orthorhombic tantalum copper germanide (TaCuGe) in Pnma, (001)-oriented surface, d_slab = 14.7 Å; HSE12s+SOC; near-Fermi-level density of states (DOS, window half-width ≈ 0.2 eV) 0.311 states/eV per atom
orthorhombic nickel silicide (Ni5Si) in Cmmm; PET-OMat-S (machine-learned potential); minimum optical phonon frequency ω_min at the Γ point (imaginary modes negative) 175.7 cm⁻¹
RaSr2F6 in I4/mmm, (100) surface, 4.2 Å film; PET-MAD-S 1.6+D3(BJ) (machine-learned potential); γ_surf 0.6 J m⁻²
cubic As3Yb4; MS2; near-Fermi-level density of states (DOS, window half-width ≈ 0.4 eV) 0.618 states/eV per atom
Mg-Ir-Zn compound MgIrZn, film, in (110) orientation,, around 9 Å in thickness; WC; calculated bandgap energy 0.0 eV
rhombohedral La-Ni-Cu-Ga compound LaNiCuGa in R3m; r2SCAN meta-GGA; E_f -0.4 eV per atom
monoclinic AlN3SiSr in P2_1, neutral Al antisite on the Sr site (Al_Sr), 48-atom supercell; DFT (PBEsol); calculated gap between the highest occupied and lowest unoccupied levels 0.755 eV
tetragonal Ti-Au compound Ti2Au3 in P4/nmm; MACE-MPA-0 (machine-learned potential); Hill-averaged shear modulus GH 58.10 GPa; VRH-averaged elastic modulus E 155.5 GPa; elastic constant C11 192.6 GPa; elastic constant C12 152.8 GPa; elastic constant C13 128.0 GPa; elastic constant C33 242.0 GPa
tetragonal yttrium platinum copper germanide (Y2Pt3CuGe4) in P-4m2, neutral Pt vacancy (V_Pt) (4-fold site), 30-atom supercell; HISS; near-Fermi-level density of states (DOS, window half-width ≈ 0.4 eV) 0.322 states/eV per atom
hexagonal cobalt hafnium germanide (Co6HfGe4) in P-6m2; DFT (PBEsol); E_f -0.4 eV per atom
rhombohedral ordered Mg0.5Cd0.5S0.75Se0.25 in R3m, neutral Mg vacancy (V_Mg) (next to 3 S and 1 Se), 32-atom supercell; DFT-LDA; largest atomic spin magnetic moment 0.000 Bohr magnetons
L12 Ir3Nb; DFT-LDA; near-Fermi-level density of states (DOS, window half-width ≈ 0.4 eV) 0.448 states/eV per atom
tetragonal ordered Cd0.2Mg0.8O in I-4; MACE-MPA-0 (machine-learned potential); V/N 13 Å³/atom
stannite-type Cu2S4SnZn, Pt substituting for Sn (Pt_Sn), 1-in-4 replacement; r2SCAN meta-GGA; substitution energy 1.8 eV
triclinic Cl2IRbSn (110) surface in P-1, d_slab = 4.6 Å; MACE-MPA-0 (machine-learned potential); γ_surf 0.1 J m⁻²
orthorhombic calcium palladium silicide (Ca2Pd2Si) in Fdd2, neutral Si antisite on the Pd site (Si_Pd), 30 atoms per supercell, pure elements as reference; optB88-vdW (remark: doubtful: it includes the strain energy of another functional's geometry); defect formation enthalpy ΔHf 1.2 eV
tetragonal Ta-Nb compound TaNb8 in I4/mmm, neutral Nb vacancy (V_Nb) (next to 8 Nb), 27-atom host supercell, Ta-rich regime; mBEEF (remark: doubtful: it includes the strain energy of another functional's geometry); defect formation enthalpy ΔHf 3.0 eV
YScCu2O4 in P-3m1, (11-20) surface, 8.4 Å film; HSE06 hybrid DFT; avg. NN distance rNN 1.894 angstrom; film thickness t from the outermost nuclear positions 6.830 angstrom; smallest interatomic separation 1.810 angstrom
monoclinic ordered YIn0.5Al0.5N2 in Pm; HSE06 hybrid DFT; a-axis length 5.465 angstrom; unit-cell edge length b 3.590 angstrom; c 6.250 angstrom
monoclinic Ca4F2O3 in C2/m, Cl substituting for O (Cl_O) (6-fold site), 1-in-9 replacement; DD-r2SCANH; calculated widest band gap in the vicinity of the Fermi level 4.538 eV; calculated gap between the highest occupied and lowest unoccupied levels 2.012 eV; cell spin magnetic moment 1 Bohr magnetons; largest atomic spin magnetic moment 0.039 Bohr magnetons
Ti-Ta-Sn compound TiTaSn, film, in (001) orientation,, around 7 Å in thickness; HISS; near-Fermi-level density of states (DOS, window half-width ≈ 0.2 eV) 0.513 states/eV per atom
orthorhombic palladium sulfide (Pd2S3) in Pmmn, 2D slab, N = 2 layers; vdW-DF-cx; cleaving energy 0.3 J m⁻²
tetragonal AgInSe2, Ca substituting for Ag (Ca_Ag), 1-in-8 replacement; HSE06 hybrid DFT (remark: doubtful: it includes the strain energy of another functional's geometry); substitution energy -2.1 eV
rhombohedral CaSeTeY in R3m, neutral interstitial N atom (N_i), 28 atoms per supercell, pure elements as reference; SevenNet-l3i5 (machine-learned potential); defect formation enthalpy ΔHf -1.9 eV